Computed values

Zn2Hf5N4 in P6_3/mmc was studied in r²SCAN, where its decomposition energy ΔEd (compound minus competing phases) equals 63 meV/atom.

Within r²SCAN, Mg2GeO4 (magnesium orthogermanate) in P4_122 is found to have a decomposition energy ΔEd (compound minus competing phases) of 27 meV/atom.

Within PBEsol, Nb6AlBi in P4/mmm is found to have a decomposition energy ΔEd (compound minus competing phases) of 61 meV/atom and a D(EF) of 0.87 per eV per atom.

Within r²SCAN, MoGe2 (molybdenum digermanide) in P6_222 is found to have a decomposition energy ΔEd (compound minus competing phases) of 66 meV/atom and a D(EF) of 0.17 per eV per atom.

Within r2SCAN+U, BaCuO2 in P42/mmc is found to have a decomposition energy ΔEd (compound minus competing phases) of 29 meV/atom.

Within r²SCAN, Pb2AlNbO6 in Fm-3m (remark: with spin-orbit coupling) is found to have a decomposition energy ΔEd (compound minus competing phases) of 55 meV/atom.

CaBe8N6 in C2/m was studied in r²SCAN, where its decomposition energy ΔEd (compound minus competing phases) equals 59 meV/atom.

Within r2SCAN+U, FeAl10Mo9O30 in P1 is found to have a decomposition energy ΔEd (compound minus competing phases) of 98 meV/atom.

Within r2SCAN+rVV10, ordered BeGe0.5Si0.5As2 in P2_1 is found to have a decomposition energy ΔEd (compound minus competing phases) of 14 meV/atom.

Within r2SCAN+rVV10, CsBa5Ti17NbSb24 in Fmm2 is found to have a decomposition energy ΔEd (compound minus competing phases) of 3 meV/atom.

La2AlRhO6 in R-3 was studied in r²SCAN, where its decomposition energy ΔEd (compound minus competing phases) equals 18 meV/atom.

Within r²SCAN, ZnGeO3 (zinc metagermanate) in C2/c is found to have a decomposition energy ΔEd (compound minus competing phases) of 22 meV/atom.

Li2Ni2Ga3 in R-3m was studied in r²SCAN, where its decomposition energy ΔEd (compound minus competing phases) equals 16 meV/atom and its D(EF) equals 0.29 per eV per atom.

Within r²SCAN, PuBO3 in R-3c (remark: with spin-orbit coupling) is found to have a decomposition energy ΔEd (compound minus competing phases) of 64 meV/atom.

Within r²SCAN, ordered Hf0.5Zr0.5O2 in P2_1 is found to have a decomposition energy ΔEd (compound minus competing phases) of 19 meV/atom.

TaMn2 in Fd-3m was studied in r²SCAN (remark: with spin-orbit coupling), where its decomposition energy ΔEd (compound minus competing phases) equals 43 meV/atom.

Within r2SCAN+rVV10, BaIn2Te4 in Cccm is found to have a decomposition energy ΔEd (compound minus competing phases) of 21 meV/atom.

Ca3Cu4MgN4 in P-4m2 was studied in r²SCAN, where its decomposition energy ΔEd (compound minus competing phases) equals 30 meV/atom.

Within r2SCAN+rVV10, Ni3GeBi in P-6m2 (remark: with spin-orbit coupling) is found to have a decomposition energy ΔEd (compound minus competing phases) of 145 meV/atom.

CeThO4 in P-3m1 was studied in r2SCAN+rVV10, where its decomposition energy ΔEd (compound minus competing phases) equals 70 meV/atom.

Within r²SCAN, HfSn6O8 in R-3 (remark: with spin-orbit coupling) is found to have a decomposition energy ΔEd (compound minus competing phases) of 94 meV/atom.

TiSi2O6 in C2/c was studied in r²SCAN, where its decomposition energy ΔEd (compound minus competing phases) equals 51 meV/atom.

Ru7IrB16 in Pmm2 was studied in r²SCAN, where its decomposition energy ΔEd (compound minus competing phases) equals 9 meV/atom and its cohesion energy equals 6.55 eV/atom.

VMnAu2 in P4mm was studied in r²SCAN (remark: with spin-orbit coupling), where its decomposition energy ΔEd (compound minus competing phases) equals 55 meV/atom.